Simulation summary

At the LDA level, HfWO₄(100) [P4/nmm, No. 129] (d_slab = 3.5 Å) shows an EA of 3.68 eV.